Simulation summary

At the DFT-PBEsol level, the band of the rock of CH3 bonded to N (mixed with the rock of CH3 bonded to C; the higher in wavenumber of 2 such; 2 modes per cell) at the reacting site before the step O-H* + (O)2Hf(NEtMe)2* → (O)3Hf(NEtMe)* + HNEtMe (earlier: Hf(NEtMe)4 binds at O-H and loses NEtMe as HNEtMe, then the grafted group loses NEtMe as HNEtMe to another O-H) on amorphous SiO2 with 4.1 OH per nm² (1.5 nm² cell) (remark: not checked against measurements; one small patch, and a learned potential made the glass; rough, from few k-points) shows an infrared intensity (per cell, summed over both in-plane directions) of 50 km/mol.